DFT results

r2SCAN run on Ba1 Cu4 P2 Sb1 [P4/mmm] finished: minimum copper–phosphorus bond distance d_min = 2.28 angstrom, minimum copper–antimony bond distance d_min = 2.67 angstrom, minimum barium–phosphorus bond distance d_min = 3.39 angstrom
r2SCAN run on Cu1 Rh2 W1 [I4/mmm] finished: minimum rhodium–copper bond distance d_min = 2.65 angstrom, minimum tungsten–rhodium bond distance d_min = 2.65 angstrom
r2SCAN run on Sc5Co4Pt [P4/mmm] finished: minimum scandium–cobalt bond distance d_min = 2.70 angstrom, minimum scandium–platinum bond distance d_min = 2.81 angstrom
r2SCAN run on Ge2 Li2 O5 [Ccc2] finished: minimum germanium–oxygen bond distance d_min = 1.70 angstrom, minimum lithium–oxygen bond distance d_min = 1.93 angstrom
r2SCAN run on Co1 Rh5 [Pmmm] finished: nearest-neighbour Rh–Rh distance = 2.56 angstrom, minimum cobalt–rhodium bond distance d_min = 2.63 angstrom
r2SCAN+rVV10 run on Ba5 P1 Sb2 [C2/c] finished: minimum barium–phosphorus bond distance d_min = 3.13 angstrom, minimum barium–antimony bond distance d_min = 3.49 angstrom
r2SCAN run on Ag2 Zn3 [C2/m] finished: nearest-neighbour Zn–Zn distance = 2.63 angstrom, minimum silver–zinc bond distance d_min = 2.71 angstrom
r2SCAN+U run on As1 Mg1 Mn1 O6 [P3̄1c] finished: minimum arsenic–oxygen bond distance d_min = 1.82 angstrom, minimum manganese–oxygen bond distance d_min = 1.88 angstrom, minimum magnesium–oxygen bond distance d_min = 2.11 angstrom
r2SCAN run on Cu1 Mg1 Pd4 [C2/m] finished: minimum palladium–copper bond distance d_min = 2.61 angstrom, minimum magnesium–palladium bond distance d_min = 2.63 angstrom
r2SCAN run on Au4 Ga2 Zn1 [R3̄m] finished: minimum gold–gallium bond distance d_min = 2.60 angstrom, minimum gold–zinc bond distance d_min = 2.71 angstrom
r2SCAN+rVV10 run on AgNb2Se4 [P3m1] finished: minimum silver–selenium bond distance d_min = 2.51 angstrom, minimum niobium–selenium bond distance d_min = 2.59 angstrom
r2SCAN run on Cs1 O8 Se3 Y1 [P1̄] finished: minimum selenium–oxygen bond distance d_min = 1.67 angstrom, minimum yttrium–oxygen bond distance d_min = 2.22 angstrom, minimum cesium–oxygen bond distance d_min = 3.08 angstrom
r2SCAN run on RaFe2P2 [I4/mmm] finished: minimum iron–phosphorus bond distance d_min = 2.32 angstrom, minimum radium–phosphorus bond distance d_min = 3.45 angstrom
r2SCAN+rVV10 run on Ag1 Au1 Br2 Cl4 Cs2 [I4/mmm] finished: minimum gold–chlorine bond distance d_min = 2.35 angstrom, minimum silver–bromine bond distance d_min = 2.51 angstrom, minimum cesium–bromine bond distance d_min = 3.65 angstrom
r2SCAN+rVV10 run on C₁₂H₁₀N₄O₂ [C2/c] finished: minimum hydrogen–nitrogen bond distance d_min = 1.02 angstrom, minimum carbon–hydrogen bond distance d_min = 1.08 angstrom, minimum carbon–oxygen bond distance d_min = 1.23 angstrom, minimum carbon–nitrogen bond distance d_min = 1.33 angstrom
r2SCAN+rVV10 run on C₂₆H₂₆N₂O₃S [P1] finished: minimum carbon–hydrogen bond distance d_min = 1.08 angstrom, minimum carbon–nitrogen bond distance d_min = 1.35 angstrom, nearest-neighbour C–C distance = 1.36 angstrom, minimum oxygen–sulfur bond distance d_min = 1.46 angstrom
r2SCAN run on Nb1 O4 Pu1 [C2/c] finished: minimum niobium–oxygen bond distance d_min = 1.87 angstrom, minimum plutonium–oxygen bond distance d_min = 2.40 angstrom
r2SCAN+rVV10 run on C₁₄H₂₀N₂S₂ [P2₁/c] finished: minimum carbon–hydrogen bond distance d_min = 1.08 angstrom, minimum carbon–nitrogen bond distance d_min = 1.31 angstrom, minimum carbon–sulfur bond distance d_min = 1.71 angstrom
r2SCAN run on Au6 In1 Mn1 [P4/mmm] finished: nearest-neighbour Au–Au distance = 2.87 angstrom, minimum manganese–gold bond distance d_min = 2.87 angstrom, minimum gold–indium bond distance d_min = 2.94 angstrom
r2SCAN run on Co1 Ge1 Lu1 [Pnma] finished: minimum cobalt–germanium bond distance d_min = 2.42 angstrom, minimum lutetium–cobalt bond distance d_min = 2.80 angstrom
r2SCAN run on N6 Np1 Rb3 Th2 [C2/m] finished: minimum neptunium–nitrogen bond distance d_min = 2.15 angstrom, minimum thorium–nitrogen bond distance d_min = 2.45 angstrom, minimum rubidium–nitrogen bond distance d_min = 3.04 angstrom
r2SCAN run on Cu3 Ni6 Zn1 [Cm] finished: nearest-neighbour Cu–Cu distance = 2.40 angstrom, minimum nickel–copper bond distance d_min = 2.41 angstrom, nearest-neighbour Ni–Ni distance = 2.43 angstrom, minimum copper–zinc bond distance d_min = 2.44 angstrom
r2SCAN+rVV10 run on Pu1 Rb2 Se3 [C2/m] finished: minimum plutonium–selenium bond distance d_min = 2.85 angstrom, minimum rubidium–selenium bond distance d_min = 3.25 angstrom
r2SCAN run on F6 Ir1 K2 Li1 [Fm3̄m] finished: minimum iridium–fluorine bond distance d_min = 2.01 angstrom, minimum lithium–fluorine bond distance d_min = 2.02 angstrom, minimum potassium–fluorine bond distance d_min = 2.85 angstrom